{"formula": "alpha-elemental iron", "xc": "r2SCAN", "bulk modulus [GPa]": 182, "experiment": "bulk modulus = 160 GPa (approximate)"}
{"formula": "AlInGa2O6", "sg": "P-3m1, no. 164", "xc": "SevenNet-l3i5+D3(BJ) (machine-learned potential)", "bulk modulus [GPa]": 192}
{"formula": "MgLiSn", "sg": "F-43m, no. 216", "xc": "PBE", "bulk modulus [GPa]": 34}
{"formula": "cubic perovskite lead(II) titanate", "xc": "r2SCAN", "bulk modulus [GPa]": 193, "experiment": "PbTiO3 (P4mm): bulk modulus = 81.56 GPa"}
{"formula": "B1 gallium mononitride", "xc": "SevenNet-l3i5 (machine-learned potential)", "bulk modulus [GPa]": 209, "experiment": "bulk modulus = 208 GPa (NaCl type, bulk material, high-pressure phase, high-pressure X-ray diffraction)"}
{"formula": "ordered Ge0.125Si0.875C", "sg": "P3m1, no. 156", "xc": "r2SCAN", "bulk modulus [GPa]": 223}
{"formula": "chalcopyrite silver indium disulfide", "sg": "I-42d, no. 122", "xc": "PBE", "bulk modulus [GPa]": 52, "experiment": "bulk modulus = 54.1 GPa (chalcopyrite)"}
{"formula": "simple cubic germanium", "xc": "PBE", "remark": "doubtful: the k-mesh, or the interpolation on it, may be too coarse", "bulk modulus [GPa]": 69, "experiment": "Ge (Fd-3m): bulk modulus = 76 GPa (isotropic aggregate from single-crystal elastic data)"}
{"formula": "fcc technetium", "xc": "MACE-MPA-0 (machine-learned potential)", "bulk modulus [GPa]": 270, "experiment": "Tc (hcp, P63/mmc): bulk modulus = 281 GPa (polycrystal, 298 K)"}
{"formula": "Cd6S5Se", "sg": "P3m1", "xc": "Stillinger-Weber (force field)", "bulk modulus [GPa]": 60}
{"formula": "NaBiTi2O6", "sg": "P4mm", "xc": "LDA", "bulk modulus [GPa]": 118}
{"formula": "Zn6S2Se3Te", "sg": "P3m1", "xc": "LDA", "bulk modulus [GPa]": 71}
{"formula": "Co5AgCu2", "sg": "Pm, no. 6", "xc": "MACE-MPA-0 (machine-learned potential)", "bulk modulus [GPa]": 159}
{"formula": "LiAg2Ge", "sg": "Fm-3m, no. 225", "case": "at the lattice parameters of LiPd2Ge", "xc": "PBEsol", "bulk modulus [GPa]": 170}
{"formula": "titanium monoarsenide (TiAs)", "sg": "Fm-3m, no. 225", "xc": "PET-OMAD-S (machine-learned potential)", "bulk modulus [GPa]": 121}
{"formula": "PbCd2Se3", "sg": "P-3m1, no. 164", "xc": "PET-MAD-S 1.6 (machine-learned potential)", "bulk modulus [GPa]": 59}